When C diffusing interstitially in Nb$_{2}$N (diniobium nitride) (space group P-31m, #162) (resting configuration: C substituting for N, displaced N atom pushed off its site, maximum-diffusivity direction within the (001) plane, P_CH$_{4}$ = P_H$_{2}$ = 1 bar, dilute solution assumed, no compound formed) is calculated with r²SCAN+rVV10 + harmonic transition-state theory on rescaled r²SCAN geometries and vibrations (remark: not checked against measurements; the lowest interstitial has a host atom off its site, which may take a high barrier to reach; in the undisturbed crystal it would dissolve less, bind to vacancies more strongly and perhaps move faster; reaching this path from the most stable site may cost more; beyond the dilute limit, so only a formal value), the log10 of the permeability in atoms/(m s) (100 °C) is -17.4, the log10 of the permeability in atoms/(m s) (400 °C) is 2.6 and the log10 of the permeability in atoms/(m s) (800 °C) is 12.1.

When a free-standing (111) film of 6 cation layers cut from monoclinic (P21/c) HfO2 (bare, doped with 1 Ti for Hf per 49 Å² cell, dopants in the middle layers) is calculated with r²SCAN+rVV10 (remark: not checked against measurements; the k-mesh can miss a band edge), the ionisation energy (face with the higher vacuum level) is 7.18 eV, the ionisation energy (face with the lower vacuum level) is 6.97 eV, the electron affinity (face with the higher vacuum level) is 4.08 eV, the electron affinity (face with the lower vacuum level) is 3.88 eV and the calculated band gap (counting any surface states) is 3.09 eV.

We ran DFT (r2SCAN) on an O atom (bonded to 2 In and 1 Ga; 3.16 Å from the defect) at an O vacancy holding two H (charge +2; as one H on metal and a hydroxyl; the missing O was bonded to 1 In and 2 Ga; nearest metals Ga at 1.9 Å, In at 2.2 Å, Ga at 2.5 Å, Ga at 2.8 Å and Ga at 3.6 Å) in amorphous In-Ga-O with In:Ga = 1:2 (remark: not checked against measurements; a learned potential made the glass; without the cell's charged background, about 0.2 eV higher per unit of positive charge; with the core hole its sign may differ) and found that its initial-state O 1s binding-energy shift (relative to its element's mean in the defect-free film) is -0.31 eV and its initial-state O 1s binding-energy shift (relative to the same atom without the defect) is 0.17 eV.

We ran DFT (PBEsol) on F migration by the vacancy mechanism in BN (space group F-43m) (path: the lowest for long-range travel, on N's site, paired with a vacancy of N, charge +3) (remark: the pair may not be bound; a rival form or path lies close; not checked against measurements) and found that its lowest principal value of the saddle's elastic dipole less the ground state's orientation average (positive if it expands the crystal) is -8.6 eV, its middle principal value of the saddle's elastic dipole less the ground state's orientation average (positive if it expands the crystal) is -3.4 eV and its highest principal value of the saddle's elastic dipole less the ground state's orientation average (positive if it expands the crystal) is 33.4 eV.

When gaseous SnCl2(OEt) (name: dichloro(ethoxo)tin) is calculated with G0W0@ωB97X-D3(BJ)//ωB97X-D3(BJ) (remark: not checked against measurements), the binding energy of occupied level 7 (counted from the highest, with levels of like energy grouped) is 12.0 eV, the binding energy of occupied level 8 (counted from the highest, with levels of like energy grouped) is 12.2 eV, the binding energy of occupied level 9 (counted from the highest, with levels of like energy grouped) is 12.3 eV, the binding energy of occupied level 10 (counted from the highest, with levels of like energy grouped) is 12.5 eV, the binding energy of occupied level 11 (counted from the highest, with levels of like energy grouped) is 13.0 eV and the binding energy of occupied level 12 (counted from the highest, with levels of like energy grouped) is 13.4 eV.

We ran r²SCAN molecular dynamics on one impact of a neutral 75 eV Ar atom on pristine ruthenium (0001) surface (impact along the surface normal, target point offset 0.1 Å from the center of the largest top-layer opening, initial lateral distances 1.46 and 1.58 Å to top Ru atoms, substrate temperature 0 K, depths referenced to the highest host atom, positive inward) (remark: one trajectory, not a mean) and found that its gain in potential energy (at 0.7 fs) is -0.03 eV, its gain in potential energy (at 4.1 fs) is 0.01 eV, its gain in potential energy (at 7.5 fs) is 0.35 eV, its gain in potential energy (at 10.9 fs) is 1.78 eV, its gain in potential energy (at 14.4 fs) is 6.75 eV and its gain in potential energy (at 18.2 fs) is 20.63 eV.

When cleavage through a sheet of interstitial F in the (111) plane of Rh (space group Fm-3m) (4.0 F per nm² or 1 per 4 primitive cells of the plane, neutral cell, cut between atomic planes 2.19 Å apart) is calculated with DFT (r2SCAN) (remark: r2SCAN probably overstates the clean faces' magnetism), the largest atomic magnetic moment (at a rigid opening of 0.65 Å) is 0.49 μB, the largest atomic magnetic moment (at a rigid opening of 0.9 Å) is 0.60 μB, the largest atomic magnetic moment (at a rigid opening of 1.4 Å) is 0.66 μB, the largest atomic magnetic moment (at a rigid opening of 2.2 Å) is 0.68 μB and the largest atomic magnetic moment (rigidly separated, far apart) is 0.68 μB.

When the band of the umbrella of CH3 bonded to Si (3 modes per cell) at the reacting site after the step N-H* + SiMe3(NMe2) → N-SiMe3* + HNMe2 on (10-10) surface of GaN with one NH$_{2}$ group bonded to each outermost gallium and one hydrogen atom to each outermost nitrogen (simulation cell of 1.0 nm²) is calculated with DFT (PBEsol) (remark: another conformer than in r2SCAN+rVV10; the product may have lower forms), the harmonic wavenumber (intensity-weighted mean) is 1205 cm-1.

When reacted SiBr4 (split into Br2Si (on Co and Si) and 2 × Br (on Co and Si)) on bare CoSi2(111), ending in a Si-Co-Si trilayer (coverage 0.91 per nm²) is calculated with r²SCAN on r²SCAN+rVV10 geometries (remark: other products may be lower), the work function with the adsorbate is 5.09 eV.

When an O atom (bonded to 3 In at 2.09 to 2.14 Å) in a-In$_{2}$O$_{3}$ (pristine, quenched model 7) is calculated with HSE06 on r²SCAN geometries (remark: such values missed their lab check; a learned potential made the glass), the quadrupole coupling C_Q of ¹⁷O is 4.41 MHz.

When an isolated Mn atom on H–Si(111) with one H bonded to every outermost Si atom (allowing chemical reaction with the surface) is calculated with DFT (PBEsol) (remark: the same calculation in r2SCAN+rVV10 missed its lab check; an atom lies within the surface; it reacts with the surface, and a lower structure may well be missing), the binding energy against the free atom (positive if bound) is 2.96 eV.

We ran DFT (PBEsol) on amorphous Mo45Si30C25 (melt-quenched) (remark: some light atoms bonded to each other; a learned potential made the glass) and found that its density is 7.17 g/cm³.

We ran HSE06 on r²SCAN+rVV10 geometries on polar orthorhombic (Pca21) Hf$_{0.5}$Zr$_{0.5}$O$_{2}$ with Ca on 6.25% of the cation sites and compensating vacancies on 3.12% of the O sites ((111) film, 0% biaxial strain, one Hf$_{15}$Zr$_{15}$Ca$_{2}$O$_{62}$ SQS, lowest-barrier unconstrained switching path found, 32 f.u.) (remark: not checked against measurements) and found that its switching barrier is 38.3 meV per formula unit.

We ran HISS on As on Si's site next to Cl on C's site in 4H-SiC (space group P63mc) (on the hexagonal site of C and the hexagonal site of Si, net spin 1 μB at charge +1 and 0 μB at charge 0) (remark: depends on the cell's size) and found that its mass-weighted displacement ΔQ between the charge states (+1/0) is 1.02 amu^½ Å and its largest displacement of an atom between the charge states (+1/0) is 0.13 Å.

When c-C5H5(a) → c-[CCHCHCHCH](a) + H(a) on Cu(111) is calculated with r²SCAN+rVV10//rev-vdW-DF2 (remark: the same calculation in rev-vdW-DF2 missed its lab check), the activation barrier from the adsorbed reactant is 1.89 eV.

When polar orthorhombic (Pca21) ZrO2 with Ti on 12.5% of the cation sites ((111) film at +2% biaxial strain, one quasi-random Zr28Ti4O64 cell, uniform polarization reversal through the tetragonal structure) is calculated with r²SCAN+rVV10 (remark: the polar phase is strongly distorted), the mean travel of the anions relative to the cations is 0.435 Å and the effective charge of an anion over its travel is -1.94 e.

We ran HSE06 on r²SCAN+rVV10 geometries on an α-In2Se3-type monolayer of Al2Se3 in its polar form (the polar form is taken with its fourfold metal below and sixfold above, in an applied vertical field D/ε0, positive upward, atoms held fixed, steps are vacuum above minus below, without the applied field's own drop) (remark: not checked against measurements) and found that its electrostatic potential step at -2 V/nm is -3513.3 mV, its electrostatic potential step at 0 V/nm is -1954.8 mV and its electrostatic potential step at 2 V/nm is -393.5 mV.

We ran DD-RSH-CAM on interstitial B (B$_{\mathrm{i}}$) in GeAsSe (space group Pnna, #52) (remark: a lower state may be missing; a charge may not be stable; this method missed its lab check) and found that its transition level above valence band (0/-1) is 1.50 eV and its transition level below conduction band (0/-1) is 0.96 eV.

We ran rev-vdW-DF2 on atomic I adsorbed on Ni/Si-terminated NiSi(111) precovered with 1.9 acac per nm² (1.54 nm² cell, acac: acetylacetonate) (remark: this method missed its lab check on clean surfaces; the clean surface's cell may differ in width) and found that its change in adsorption energy from the clean surface (positive if weaker) is 0.01 eV.

When the reaction SiH3CH3* → SiH2CH3* + H* on Si-terminated tetragonal WSi2(112) precovered with 4.0 N(CH3)2 per nm² (1.24 nm² cell) is calculated with harmonic transition-state theory on r²SCAN+rVV10//rev-vdW-DF2 (remark: the same calculation in rev-vdW-DF2 missed its lab check on clean surfaces' barriers), the log10 of the forward rate constant in s⁻¹ (200 °C) is 2.2, the log10 of the forward rate constant in s⁻¹ (300 °C) is 3.7, the log10 of the forward rate constant in s⁻¹ (400 °C) is 4.7, the log10 of the backward rate constant in s⁻¹ (300 °C, per site at unit coverages) is -0.3 and the log10 of the reaction probability per collision from the gas (300 °C, if the layer doesn't block it) is -9.0.

When a free-standing (001) film of 6 cation layers cut from polar orthorhombic (Pca21) HfO2 (polar axis c, 1×2 cell, with 2 × (OH⁻ added on the positive face and H⁺ added on the negative face), doped with 1 Ta for Hf and 1 N for O per 52 Å² cell, dopants in the outermost cation layer at the polarization's positive face) is calculated with r²SCAN+rVV10 (remark: not checked against measurements; includes a lasting rearrangement of the host), the mean change on doping in the bond vectors of cation layer 1 (counted from the polarization's positive face) is 0.21 Å, the mean change on doping in the bond vectors of cation layer 2 (counted from the polarization's positive face) is 0.12 Å, the mean change on doping in the bond vectors of cation layer 3 (counted from the polarization's positive face) is 0.08 Å, the mean change on doping in the bond vectors of cation layer 4 (counted from the polarization's positive face) is 0.03 Å, the mean change on doping in the bond vectors of cation layer 5 (counted from the polarization's positive face) is 0.01 Å and the mean change on doping in the bond vectors of cation layer 6 (counted from the polarization's positive face) is 0.01 Å.

We ran r²SCAN-D4/SMD//B3LYP-D4 on Si–N bond cleavage in SiF$_{3}$-NHSi(CH$_{3}$)$_{3}$ (a cluster model of SiCN) by HF together with H$_{3}$O⁺ in aqueous solution (3 more waters included explicitly, 1 mol dm⁻³ etchant with its components already associated, proceeds associatively) (remark: this method missed its lab check; no saddle was found, so a constrained structure stands in for it) and found that its Gibbs energy of the first transition state relative to the separated reactants (Si-F forms and H transfer, 25 °C) is 42.3 kJ/mol.

When C on O's site next to Sn on Hf's site in monoclinic HfO2 (space group P21/c) (on the O site with 3 Hf neighbours at a mean 2.08 Å, net spin 0 μB at charge +2 and 1 μB at charge +1, in a metastable form at charge +1) is calculated with hybrid DFT (HSE06) (remark: it has rearranged away from the named sites; one charge is never the lowest (negative U); such energies were too low in their lab check), the vertical emission energy if radiative (electron capture at charge +2) is 0.11 eV and the vertical photoionization energy (electron release from charge +1) is 2.23 eV.

We ran HSE06 on r²SCAN geometries on a Ga atom (bonded to 4 O at 1.82 to 1.87 Å) in amorphous In-Ga oxide (In:Ga = 1:5) (defect-free, quenched sample 7) (remark: such values missed their lab check; a learned potential made the glass) and found that its quadrupole coupling C_Q of ⁷¹Ga is -15.1 MHz.

When DB_N (back bonds to two Si) near the Si(110)/SiO$_{2}$ interface (nitrided SiO$_{2}$) (0.3 Å into the amorphous SiO2 from interface 2, total charge 0, reaction: N-H → bare N + H on a nearby anion) is calculated with r²SCAN + harmonic transition-state theory (remark: one path at one site in one model; only H's modes are counted, with one too many at the saddle; no tunnelling; not checked against measurements), the kinetic isotope effect on the forward rate, hydrogen over deuterium (at 125 °C) is 2.1 and the kinetic isotope effect on the forward rate, hydrogen over deuterium (at 400 °C) is 1.5.

When a Mg-on-Al substitution next to interstitial H (Mg$_{\mathrm{Al}}$–H$_{\mathrm{i}}$) in rhombohedral lanthanum aluminum oxide (lowest-energy configuration for each charge state) is calculated with DFT (r2SCAN) (remark: rough, as the host's stress is far from linear; not checked against measurements), the relaxation volume (charge -2, Fermi level at the valence band top) is 14.7 Å³, the relaxation volume (charge -2, Fermi level at the conduction band bottom) is 16.6 Å³, the slope of the formation energy with tensile biaxial strain in the (001) plane (charge -2, Fermi level at the valence band top) is -269 meV/%, the slope of the formation energy with tensile strain under uniaxial stress along [100] (charge -2, Fermi level at the valence band top, minimum over orientations) is -232 meV/% and the slope of the formation energy with tensile strain under uniaxial stress along [100] (charge -2, Fermi level at the valence band top, maximum over orientations) is 35 meV/%.

We ran rev-vdW-DF2//r²SCAN+rVV10 on the etch reaction GaF3(s) + 2 Hdmae(g) → GaF(dmae)2(g) + 2 HF(g) (dmae = 2-dimethylaminoethoxide) of bulk GaF3 (space group R-3c) (remark: only r2SCAN+rVV10 has a lab check's verdict) and found that its overall reaction energy per atom removed is 0.99 eV.

We ran DFT (r2SCAN) on antisite As on the Ga sublattice next to a B-on-Ga substitution (As$_{\mathrm{Ga}}$–B$_{\mathrm{Ga}}$) in cubic gallium(III) arsenide (charge 0, Cs symmetry, local vibrational mode: the 3rd highest of 3) and found that its share of the mode's kinetic energy (on the defect's B) is 0.93, its share of the mode's kinetic energy (on an As 2.18 Å from the defect's B, the higher in share of 2 such) is 0.02, its share of the mode's kinetic energy (on an As 2.18 Å from the defect's B, the lower in share of 2 such) is 0.02 and its angle of the motion from a ⟨110⟩ direction (for the defect's B) is 0 degrees.

We ran rev-vdW-DF2 on interstitial F in the subsurface of Al/Ni-terminated NiAl(110) (weakest-bound F at 5.7 atoms/nm² (4/cell), most stable subsurface site at depth ≤ 2.15 Å, others still adsorbed) and found that its height of F above the clean surface's top atoms is -0.31 Å, its distance from F to the nearest Al is 1.91 Å, its distance from F to the nearest Ni is 2.09 Å, its distance from F to the nearest F is 2.25 Å, its distance from F to the nearest other F of the layer is 2.25 Å and its Bader charge of F is -0.95 e.

When the reaction Si-CH3 + HBr → Si-Br + CH4 of one molecule with one Si-CH3 bond in amorphous carbon-doped silicon oxide (SiCOH) with a methyl/Si molar ratio of unity (represented by Si$_{22}$C$_{22}$O$_{33}$H$_{66}$) (representative Si–C bond (1.84 Å), attacked Si bonded to O at 1.62, 1.63 and 1.63 Å and to C at 1.84 Å, leaving C with 3 H and 1 Si at 111°, 111° and 111° to the bond) is calculated with r²SCAN on r²SCAN+rVV10 geometries (remark: not checked against measurements; the glass is a bond-switching model), the energy of the molecule beside the bond before it reacts (relative to the free gas and the empty glass) is 0.18 eV.

When a free-standing (001) film of 6 cation layers cut from monoclinic (P21/c) Hf0.5Zr0.5O2 (Hf and Zr in alternate planes, 2×1 cell, bare, doped with 2 N for O and 1 O vacancy per 53 Å² cell, dopants in the middle layers) is calculated with r²SCAN+rVV10 (remark: not checked against measurements; the doped film is only metastable; the k-mesh can miss a band edge), the ionisation energy (face with the higher vacuum level before doping) is 7.57 eV, the ionisation energy (face with the lower vacuum level before doping) is 6.79 eV, the electron affinity (face with the higher vacuum level before doping) is 4.43 eV, the electron affinity (face with the lower vacuum level before doping) is 3.64 eV and the calculated band gap (counting any surface states) is 3.14 eV.

We ran r²SCAN+rVV10 + spin-orbit coupling on interstitial Re inside the layer in free-standing monolayer 2H-WSe2 (remark: the same atoms are lower as another defect; its charges may be different centres; such values missed their lab check) and found that its transition level above valence band (0/-1) is 1.05 eV, its transition level below conduction band (0/-1) is 0.36 eV and its transition level relative to the vacuum level (0/-1) is -4.04 eV.